First-principles data

r²SCAN run on luzonite Ga3AlAs4, gold interstitial, ordered alloy finished: nearest-neighbour Au–As distance, charge state -1 = 2.41 angstrom